First-principles data

| formula | system | method | remark | result |
|---|---|---|---|---|
| amorphous indium gallium zinc oxide with an atomic ratio of In:Ga:Zn = 2:1:1 | O atom (neighbours Ga at 1.91 Å (which has 5 O), In at 2.06 Å (5 O), In at 2.09 Å (5 O)), quenched sample no. 1, free of defects, convolved with a 1 eV broadening function, energies calibrated on the observed peak of ZnO | r2SCAN with a full core hole | not checked against measurements; a learned potential made the glass | peak cross-section of the O K-edge absorption (1st of 4 peaks) 0.96 Mb; peak cross-section of the O K-edge absorption (2nd of 4 peaks) 0.74 Mb; peak cross-section of the O K-edge absorption (3rd of 4 peaks) 0.62 Mb; peak cross-section of the O K-edge absorption (4th of 4 peaks) 0.42 Mb |
| amorphous InGaZnO$_{4}$ | O atom (neighbours Ga at 1.89 Å (which has 4 O), Ga at 1.90 Å (5 O), In at 2.08 Å (6 O)), quenched sample no. 2, free of defects, convolved with a 1 eV broadening function, energies calibrated on the observed peak of ZnO | r2SCAN with a full core hole | not checked against measurements; a learned potential made the glass | peak cross-section of the O K-edge absorption (1st of 3 peaks) 1.28 Mb; peak cross-section of the O K-edge absorption (2nd of 3 peaks) 0.59 Mb; peak cross-section of the O K-edge absorption (3rd of 3 peaks) 0.88 Mb |
| amorphous indium gallium zinc oxide with an atomic ratio of In:Ga:Zn = 1:3:6 | O atom (neighbours Ga at 1.84 Å (which has 4 O), Ga at 1.88 Å (4 O), Zn at 1.98 Å (4 O); 3.63 Å from the defect) at an O vacancy (charge 0; the missing O was bonded to 2 Ga and 1 Zn; nearest metals Ga at 1.3 Å, Ga at 1.3 Å, Zn at 3.0 Å, Zn at 3.0 Å and Zn at 3.5 Å), 1 eV broadening, energies calibrated against the measured ZnO peak | r2SCAN with half a core hole | not checked against measurements; a learned potential made the glass; includes a lasting rearrangement of the glass | peak cross-section of the O K-edge absorption (1st of 2 peaks) 1.41 Mb; peak cross-section of the O K-edge absorption (2nd of 2 peaks) 0.53 Mb |
| amorphous indium gallium zinc oxide with an atomic ratio of In:Ga:Zn = 2:1:2 | mean spectrum of 8 random O atoms, quenched sample no. 3, free of defects, convolved with a 1 eV broadening function, energies calibrated on the observed peak of ZnO | r2SCAN with half a core hole | not checked against measurements; a learned potential made the glass | peak cross-section of the O K-edge absorption (the only peak) 1.03 Mb |